When a Si atom (bonded to 3 H and N, and to Ru of the surface) of intact adsorbed SiH3(NiPr2) on Ru(0001), with a quarter layer of O in hcp hollows (2×2) (coverage 0.99 per nm²) is calculated with PBEsol ΔSCF on r2SCAN+rVV10 geometries (remark: not checked against measurements; at best metastable, as a reacted form is lower), the chemical shift of the silicon 2p3/2 binding energy relative to silicon bound to 3 H and N in SiH₃(NiPr₂) vapour, after adding the work function that the surface has before adsorption is -0.61 eV.
We ran r2SCAN+rVV10 on rescaled rev-vdW-DF2 geometries on a single B_Al defect 4.7 Å beneath the Al-terminated (001) surface of θ-CuAl₂ (B displaced from the lattice site after relaxation) (remark: the same calculation in rev-vdW-DF2 missed its lab check on pure metals; run without spin, though it may be magnetic) and found that its reaction energy of B-for-Al substitution by BH₃ gas, with 3/2 H₂(g) and solid Al as by-products is 0.91 eV.
We ran r2SCAN on half-Heusler BiMgNi (remark: not checked against measurements) and found that its Fermi surface area (both spin channels included) is 27.3 Å⁻², its Fermi velocity averaged over the Fermi surface is 7.40 ×10⁵ m/s and its DOS at E_F is 0.473 states/(eV atom).
When the reaction O-[C4H12NSi]* + Ru(EtCp)(NC4H4) → O-Ru(NC4H4)* + [C4H12NSi]EtCp (Ru(EtCp)(NC4H4) = (ethylcyclopentadienyl)(pyrrolyl)ruthenium) at a full inhibitor layer of bis(dimethylamino)dimethylsilane (bound by SiMe2(NMe2)2 + H* → SiC4H12N* + C2H7N; 2.1 per nm²), less one molecule per cell, on amorphous SiO2 with 4.1 OH per nm² (1.45 nm² cell, gas at 10 Pa) is calculated with transition-state theory on ωB97M-V//r2SCAN+rVV10 (remark: not checked against measurements; from a constrained structure, not a true saddle; one patch of a glass that a learned potential made; the reference layer relaxed to a lower form; the slab has a lower form; with estimated vibrations), the log10 of the rate constant from the adsorbed state in s⁻¹ at 250 °C is -36.6.
When an In atom (with a share of the trapped electrons; neighbours O at 2.19, 2.21, 2.31 and 2.31 Å; nearest metal In at 2.83 Å; 3.45 Å from the defect) at interstitial H (charge -1; as a hydroxyl; nearest metals Ga at 2.5 Å, In at 2.7 Å, Zn at 3.0 Å, In at 3.4 Å and In at 3.5 Å) in a-InGaZnO₄ model prepared by cooling at 270 K/ps is calculated with LAK ΔSCF on r2SCAN geometries (remark: not checked against measurements; a learned potential made the glass; it may ionize in a larger cell; metals trap two of the electrons, and in HSE06 such forms are almost never as stable as charge +1; without the cell's charged background, about 0.2 eV higher per unit of positive charge), the In 3d binding energy relative to the average for indium in the defect-free film is -0.71 eV.
When a C dopant on an O site in polar orthorhombic HfO₂ (Pca2₁, No. 29) (charge -1, spin 1/2, on the O site with 4 Hf at a mean 2.18 Å, about C1 symmetry, nucleus: Hf with 6 O at 2.04 to 2.28 Å and 1 C at 2.19 Å, 2.19 Å from the atom with the most spin) is calculated with PBEsol on HSE06 geometries (remark: the electron may be partly the host's own), the local spin population from Voronoi analysis is 0.060 electrons.
We ran harmonic transition-state theory on optB88-vdW//rev-vdW-DF2 on the dissociation of adsorbed Ta(NH₂)(HF) to adsorbed Ta(NH₂) and HF on N-terminated ε-TaN(101̄1) (remark: the same calculation in rev-vdW-DF2 missed its lab check on barriers; freeing the products takes more than this barrier; a reactant or product has no intact minimum) and found that its lg(k_fwd/s⁻¹) at 200 °C is 10.6, its lg(k_fwd/s⁻¹) at 300 °C is 11.0 and its lg(k_fwd/s⁻¹) at 400 °C is 11.3.
When the gas-phase reaction Hhfac → CF3CCC(CF3)O + H2O (Hhfac: hexafluoroacetylacetone (enol), hfac: hexafluoroacetylacetonate) is calculated with ωB97M(2)//PBE0-D3(BJ) (remark: not checked against measurements), the enthalpy change for the reaction at 298 K is 198.7 kJ/mol.
We ran transition-state theory on HSE06-D3(BJ)//r2SCAN+rVV10 on the reaction MoCl5 → MoCl4* + Cl* at a full inhibitor layer of acetic acid (bound by AcOH + OH* → C2H3O2* + H2O; 5.4 per nm²), less one molecule per cell, on amorphous Al₂O₃ with 7.2 OH/nm² (at a gas pressure of 10 Pa, in a 1.11 nm² simulation cell) (remark: not checked against measurements; a structure isn't fully relaxed; from a constrained structure, not a true saddle; one patch of a glass that a learned potential made; the product can fall back, so it assumes a further step that takes 1 s; the reference layer relaxed to a lower form; the slab has a lower form; with estimated vibrations) and found that its common logarithm of the net per-site reaction rate in s⁻¹ at 250 °C, competition from other reactions ignored is -26.1, its common logarithm of the net per-site reaction rate in s⁻¹ at 400 °C, competition from other reactions ignored is -23.4 and its common logarithm of the net per-site reaction rate in s⁻¹ at 550 °C, competition from other reactions ignored is -21.6.
We ran r2SCAN+rVV10 on the removal of one surface atom as MoOCl4(g) on molybdenum (110) surface with a half-monolayer (2×1) oxygen overlayer in threefold hollow sites, after adsorption of 7.2 chlorine atoms per square nanometer (lateral cell area of 1.12 nm²) (remark: not checked against measurements; a rebuilt layer, which a real surface needn't reach; an upper bound) and found that its lowest removal energy found among the sites, with any ligands supplied by the surface is 5.94 eV.
We ran r2SCAN on HSE06 geometries on a pair made of a substitutional Ge impurity and a substitutional Zn impurity in c-Si (charge +1, spin 3/2, about C3v symmetry, nucleus: Si with 3 Si at 2.35 to 2.36 Å and 1 Ge at 2.39 Å, 3.95 Å from the atom with the most spin, mean of 3 alike) (remark: the ground state is unsure; probably depends on the cell's size; sensitive to the k-mesh) and found that its local spin population from Voronoi analysis is 0.040 electrons.
When the (0001) 1SSF(4,2) in hexagonal CSi (P6₃mc, No. 186) (6H structure, Zhdanov numbers read going to the Si-terminated face, +3% strain perpendicular to the plane (tension positive), mechanical work at that constant stress taken into account, distance between periodic fault images 47 Å) is calculated with TASK on r2SCAN geometries (remark: not checked against measurements; a shift away from the gap comes only from the repetition), the computed band-gap shrinkage is 0.174 eV, the ΔE_VBM (E_VBM minus that of the perfect crystal) is -0.004 eV and the conduction band offset relative to the perfect crystal (positive upward) is -0.178 eV.
We ran RPBE on r2SCAN+rVV10 geometries on one Mn atom on free-standing monolayer h-BN with a six-atom hole (one ring) whose 6 rim atoms each carry one H (remark: not checked against measurements) and found that its through-plane migration barrier across the sheet from the landing site is 1.31 eV.
We ran transition-state theory on CCSD(T)//PBE0-D3(BJ) on the gas-phase reaction VMe4 + NH3 → VMe3(NH2) + CH4 (remark: not checked against measurements; the barrier from the reactants' complex may be much higher) and found that its lg(k′/s⁻¹) at 200 °C and 100 Pa coreactant partial pressure, pseudo-first-order is -4.6, its lg(k′/s⁻¹) at 300 °C and 100 Pa coreactant partial pressure, pseudo-first-order is -3.4 and its lg(k′/s⁻¹) at 400 °C and 100 Pa coreactant partial pressure, pseudo-first-order is -2.6.
When an ordered monolayer of the alcohol C4H10O (R-OH → RO* + ½ H2, R = butyl) on bare W(110) substrate (grafting density 4.72 molecules/nm², 1 per simulation cell) is calculated with rev-vdW-DF2, the number of gauche defects in the tails is 0 per cell, the average number of bonds to the surface is 3 per molecule and the mean O_ads–W_surf bond length is 2.23 Å.
When H2 adsorbed on NH₂/NH-terminated a-Si₃N₄ (4.3 and 4.3 groups/nm², respectively) following N–H* + WCl₅(g) → N–WCl₄* + HCl(g) (lateral cell area: 1.16 nm²) is calculated with r2SCAN+rVV10 (remark: one patch of a glass that a learned potential made; the slab has a lower form), the change in the cell's dipole moment on adsorption (positive if its positive end points outward) is 0.08 e Å, the zero-point correction to the adsorption energy, ΔE_ZPE is 0.06 eV and the harmonic adsorption entropy at 250 °C and 1 bar is -77 J/(mol K).